Calculated properties

formula; space group; system; functional; remark; net spin moment [μB/atom]
MnFePt6Ni; Fmm2; -; r2SCAN; -; 1.11
Al2MnV; P4/mmm; biaxially strained by +1.5% in the (001) plane; HSE06; -; 0.94
Cu3Pt2Co; Pmmm; -; HSE06; -; 0.44
GaVSe4; P-1; -; r2SCAN; doubtful: this method may have relaxed the cell to another structure than the given one; 0.17
Pd8GdLa3Cd4; R-3m; -; PBEsol; -; 0.45
Al4NiCo2Ru; P4/mmm; biaxially strained by +2.4% in the (100) plane; HSE03; -; 0.21
AgGdOS; P4/nmm; -; optB86b-vdW+U; -; 1.75
Co2Cu2Ru3; C2/m; at the lattice parameters of Ru3Rh2Co2; PBEsol; -; 0.41
RhBaSbO6; P-31c; at the lattice parameters of BaRhBiO6; r2SCAN; -; 0.22
ordered Ba1.5Sr0.5NiSbO6; P-4m2; at the lattice parameters of Ba3SrNi2Bi2O12; r2SCAN; -; 0.10
CoCuRu; Pmm2; -; r2SCAN; -; 0.71
Fe3PdPt2; P3m1; -; LDA; -; 1.56